Simulation summary

| Crystal | Space group | Case | Method | Remark | Result | experiment |
|---|---|---|---|---|---|---|
| Mg2CdBN3 | P63/mmc | - | HSE06 | - | calculated band gap 0.71 eV | - |
| cubic Mn₂PtIn | F4̄3m, #216 | - | MACE-MPA-0 (machine-learned potential) | - | lowest optical phonon at the zone centre (negative if imaginary) 125.2 cm⁻¹ | - |
| monoclinic Hf₂S₂SeTe | P2₁/m, #11 | fixed Pt₂S₂SeTe cell | LDA | - | density of states within about 0.4 eV of the Fermi level 0.402 states/eV per atom | - |
| monoclinic PbTi₃O₇ | P2₁/m, #11 | ε = -3% along [100], all other strain components zero | PET-MAD-S 1.6 (machine-learned potential) | - | energy relative to the unstrained cell 7.617 meV/atom; uniaxial stress, positive in tension -6.863 GPa | - |
| tetragonal Rh₅Ni₃ | I4̄m2, #119 | - | MACE-MPA-0 (machine-learned potential) | - | bulk modulus 238 GPa | - |
| tetragonal HfTi₅Ga₄ | P4/m, #83 | - | mBEEF | - | energy of formation -0.46 eV/atom | - |
| NbWTa2Te8 | Pmm2 | - | r2SCAN+rVV10 | - | energy of formation -0.34 eV/atom | - |
| orthorhombic Hf₃TiCr₂Si₄ | Amm2, #38 | ε = +2% along [100], all other strain components zero | r2SCAN | - | mean distance to the nearest neighbour 2.494 Å; shortest distance from Ti to its first shell of neighbours 2.548 Å; longest distance from Ti to its first shell of neighbours 2.698 Å | - |
| ZrSi5N8 | F-43m | - | PBEsol | - | energy of formation -1.09 eV/atom | - |
| Li2CuSbS4 | Pc | +2% biaxial strain in the (001) plane | r2SCAN | - | lattice constant a 6.500 Å; lattice constant b 6.826 Å; lattice constant c 10.09 Å; density 3.167 g/cm³; mean distance to the nearest neighbour 2.351 Å; shortest distance from S to its first shell of neighbours 2.294 Å | - |
| rhombohedral LiCa₂AgCl₆ | R3, #146 | pressurized to 2 GPa | r2SCAN | - | mean electron mass 0.53 m_e | - |
| MoCoPt2 | P4/mmm | - | PBEsol | - | energy of formation -0.10 eV/atom | - |
| orthorhombic CaZrO3 | Pnma | - | rigid-ion Morse (force field) | - | shear modulus (Hill average) 95.35 GPa; Young's modulus (Hill average) 242.2 GPa; Poisson's ratio (Hill average) 0.270; longitudinal speed of sound in a polycrystal 8.107 km/s; transverse speed of sound in a polycrystal 4.548 km/s; elastic Debye temperature 642.2 K | Young's modulus = 180 GPa (ceramic) |
| tetragonal Ba₂GaTaO₆ | I4/mmm, #139 | fixed Sr₂GaTaO₆ cell | PBEsol | without LO-TO splitting | top optical phonon 860 cm-1 | - |
| cubic MnCo₂In | Fm3̄m, #225 | - | r2SCAN | - | elastic Debye temperature 387.8 K | - |
| rhombohedral MnFe₃Si₄ | R3, #146 | - | PBEsol | - | volume 10.8 Å³/atom | - |
| Ir3Co4Rh | P4mm | - | PBEsol | - | density of states within about 0.2 eV of the Fermi level 1.265 states/eV per atom; spin polarisation near the Fermi level -13.92 %; largest spin moment on one atom 1.668 μB; orbital moment of the most magnetic element 0.060 μB | - |
| rhombohedral Cd₅Zn₂Te₇ | R3m, #160 | - | LDA | - | mean electron mass 0.05 m_e | - |
| rhombohedral HfTi₄C₅ | R3̄m, #166 | ε = +3% along [112̄0], all other strain components zero | PET-OMat-S (machine-learned potential) | - | energy relative to the unstrained cell 13.12 meV/atom; uniaxial stress, positive in tension 12.86 GPa | - |
| monoclinic CoAu₃Cu | C2/c, #15 | - | r2SCAN | not the ground state | density of states within about 0.2 eV of the Fermi level 0.322 states/eV per atom; spin polarisation near the Fermi level -14.12 %; largest spin moment on one atom 2.105 μB | - |
| rhombohedral FeCo₂Ni₂ | R3m, #160 | - | MACE-MPA-0 (machine-learned potential) | - | shear modulus (Hill average) 85.03 GPa; Young's modulus (Hill average) 221.0 GPa; elastic constant C11 324.1 GPa; elastic constant C12 125.3 GPa; elastic constant C13 98.89 GPa; elastic constant C33 360.9 GPa | - |
| trigonal CaZrTeO₆ | P312, #149 | - | PBEsol | without LO-TO splitting | top optical phonon 666 cm-1 | - |
| NaAu3GeTe4 | P-43m | - | SevenNet-0 (machine-learned potential) | - | volume 33.7 Å³/atom | - |
| monoclinic PbHg₃Te₄ | Cm, #8 | - | HSE06 | doubtful: a label or description may not fit the structure that was computed | density of states within about 0.4 eV of the Fermi level 0.173 states/eV per atom | - |